DFT results

## 3C-Ag(110) surface, 10.0 Å film
r²SCAN results
remark: doubtful: it includes the strain energy of another functional's geometry
surface formation energy: 1.06 J/m2
observed: Ag (Fm-3m): mean surface energy 1.1 J/m² (solid-vapour, at the melting point)

## Ge1 Se2(110) surface (space group I4̄2d), 10.7 Å film
PET-MAD-S 1.6 (machine-learned potential) results
surface formation energy: 0.48 J/m2

## m-ZrO₂(001) surface, 7.8 Å film
GGA-PBEsol results
surface formation energy: 1.45 J/m2
observed: ZrO2 (monoclinic, P21/c): mean surface energy 1.9 J/m² (surface enthalpy, derived from calorimetric data)

## C1 Hf1 N2 Ti2(110) surface (space group I4/mmm), 8.8 Å film
r²SCAN results
surface formation energy: 1.37 J/m2

## zinc-blende CuCl(110) surface, 3.8 Å film
PET-MAD-S 1.6 (machine-learned potential) results
surface formation energy: 0.13 J/m2

## alpha-CdSO4 (space group Pmn21), (100) surface, 16.4 Å film
GGA-PBE results
surface formation energy: 0.31 J/m2

## ordered Ga₀.₇₅Al₀.₂₅N(112̄0) surface (space group P3m1), 4.8 Å film
GGA-PBE results
surface formation energy: 1.85 J/m2

## Ge2 Ni3(112̄0) surface (space group P6̄m2), 7.7 Å film
GGA-PBEsol results
surface formation energy: 1.51 J/m2

## TiB (space group Pnma), (001) surface, 9.0 Å film
GGA-PBE results
remark: doubtful: it includes the strain energy of another functional's geometry
surface formation energy: 3.11 J/m2

## Ru1 Ta2 W1(110) surface (space group P4/mmm), 11.2 Å film
GGA-PBEsol results
surface formation energy: 3.08 J/m2

## ordered Mg₀.₂Cd₀.₈Se(112̄0) surface (space group R3m), 4.4 Å film
PET-OMat-S (machine-learned potential) results
surface formation energy: 0.24 J/m2

## C3 Ga3 Sc1(112̄0) surface (space group P6̄m2), 8.6 Å film
DFT-LDA results
remark: doubtful: it includes the strain energy of another functional's geometry
surface formation energy: 0.14 J/m2

## In3 P2 Sb1(100) surface (space group Imm2), 8.7 Å film
PET-OMat-S (machine-learned potential) results
surface formation energy: 0.44 J/m2

## B1 Ga1 P2(112̄0) surface (space group P3m1), 7.0 Å film
MACE-MPA-0 (machine-learned potential) results
surface formation energy: 0.38 J/m2

## Pb1 Sr1(010) surface (space group Cmcm), 18.3 Å film
GGA-PBE results
remark: doubtful: it includes the strain energy of another functional's geometry
surface formation energy: 0.30 J/m2

## Ge2 Sb1 V1(112̄0) surface (space group R3m), 5.5 Å film
PET-OMAD-S (machine-learned potential) results
surface formation energy: 0.77 J/m2